Q: What does r2SCAN give for cubic SrTlO3 [Pm-3m, No. 221] (lattice fixed to that of BaTlO3)?
A: The electronic DOS in a window of about ±0.2 eV centered on the Fermi energy is 0.294 states/eV per atom, the isotropic shear modulus μ (Hill approximation) is 45.11 GPa, the Hill Young's modulus E_H is 116.4 GPa, the second-order elastic constant C11 is 179.1 GPa, the second-order elastic constant C12 is 49.36 GPa and the second-order elastic constant C44 is 35.25 GPa.

Q: What does v2-sregTM give for tetragonal FeIr2Rh [I-4m2, No. 119]?
A: The electronic DOS in a window of about ±0.2 eV centered on the Fermi energy is 0.876 states/eV per atom, the mean magnitude of the group velocity on the Fermi surface is 3.735 10⁵ m/s, the degree of spin polarisation around E_F is 11.02 % and the highest spin magnetic moment among all atomic sites is 2.827 μ_B.

Task: estimate the vdW-DF3-opt1 result for hexagonal ZrTe2 [P63/mmc, No. 194] (remark: doubtful: the average over energy may be far from the value at the Fermi level itself, and can even change the other way).
Answer: electronic DOS in a window of about ±0.2 eV centered on the Fermi energy 0.403 states/eV per atom

Q: What does r2SCAN give for cubic TaW2Al [Fm-3m, No. 225] (lattice fixed to that of TaW2Cu)?
A: The electronic DOS in a window of about ±0.2 eV centered on the Fermi energy is 0.860 states/eV per atom and the mean magnitude of the group velocity on the Fermi surface is 4.588 10⁵ m/s.

Task: estimate the HSE06 result for trigonal TaNbSi3C5 [P3m1, No. 156] (-2% [1-100] uniaxial strain).
Answer: electronic DOS in a window of about ±0.2 eV centered on the Fermi energy 0.215 states/eV per atom

Task: estimate the PBEsol result for tetragonal Mo2B ((100) plane strained biaxially by +1.5%).
Answer: electronic DOS in a window of about ±0.2 eV centered on the Fermi energy 0.691 states/eV per atom, strain energy E_s 8.919 meV atom⁻¹ and average in-plane stress (tensile positive) 7.906 GPa

Task: estimate the PBEsol result for cubic CaCu [Pm-3m, No. 221].
Answer: electronic DOS in a window of about ±0.2 eV centered on the Fermi energy 0.739 states/eV per atom, mean magnitude of the group velocity on the Fermi surface 6.092 10⁵ m/s, isotropic shear modulus μ (Hill approximation) 21.97 GPa, Hill Young's modulus E_H 56.25 GPa, second-order elastic constant C11 66.41 GPa and second-order elastic constant C12 30.83 GPa

Q: What does revTPSS give for tetragonal Sc4FeAl3 [P4/mmm, No. 123] ((001) plane strained biaxially by +2.4%)?
A: The electronic DOS in a window of about ±0.2 eV centered on the Fermi energy is 0.376 states/eV per atom.